Q: What does PET-MAD-S 1.6+D3(BJ) (machine-learned potential) give for Mg2Al2Se5 (P-3m1)?
A: The mean lattice thermal conductivity at 300 K is 6.443 W/(m K), the lattice thermal conductivity across the c axis at 300 K is 8.909 W/(m K), the lattice thermal conductivity along the c axis at 300 K is 1.510 W/(m K) and the mean lattice thermal conductivity at 300 K with a single isotope of each element is 6.702 W/(m K).

Task: estimate the MACE-MPA-0 (machine-learned potential) result for B₂HfO₆Pb (R3̄).
Answer: shear modulus (Hill average) 46.20 GPa, Young's modulus (Hill average) 120.8 GPa, elastic constant C11 219.3 GPa, elastic constant C12 73.95 GPa, elastic constant C13 70.10 GPa and elastic constant C33 118.5 GPa

Task: estimate the HSE06 result for SrSiO3 (Pm-3m).
Answer: calculated band gap 4.85 eV

Q: What does r²SCAN give for barium zincate (P3₁21) ([0001] axis strained uniaxially by -1.2%)?
A: The mean transverse strain is 0.386 %.